| Formula | Symmetry | Case | Method | Remark | Result |
|---|---|---|---|---|---|
| Rb3MnO4 | I-42m, no. 121 | at a pressure of 2 GPa | GGA-PBEsol | - | calculated band gap Eg 1.12 eV |
| FePt2Co | Pmmm | - | rVV10 | - | orbital contribution to the magnetic moment of the most magnetic element 0.078 μB; VRH Poisson's ratio 0.307; polycrystalline longitudinal elastic wave velocity vl 4.630 km/s; aggregate shear-wave velocity VS 2.441 km/s; elastic Debye temperature θD 336.2 K |
| Sn3Si6C | Imm2, no. 44 | (001)-plane biaxial strain: +0.5% | r2SCAN meta-GGA | - | E_strain 0.481 meV per atom; average in-plane stress (σxx + σyy)/2 (tensile > 0) 0.696 GPa |
| Ta4ReSe10 | Cm, no. 8 | - | r2SCAN+D3(BJ) | - | enthalpy of formation -0.85 eV per atom |
| TiMnCo4Si2 | P4/nmm, no. 129 | - | GGA-PBEsol | - | DOS near EF (about ±0.4 eV) 0.504 states/eV per atom; spin polarization near the Fermi level 18.61 %; maximum local spin moment 3.029 μB |
| SrEuHg4Sn4 | P4mm, no. 99 | - | r2SCAN meta-GGA | doubtful | DOS near EF (about ±0.2 eV) 0.300 states/eV per atom |
| Zr6Co4AgAu | I4/mmm, no. 139 | under uniaxial strain of +0.5% in the [001] direction | EAM (force field) | - | V/N 17.7 Å³/atom |
| BaScGeF | P4/nmm | - | B1WC | - | calculated band gap Eg 1.56 eV |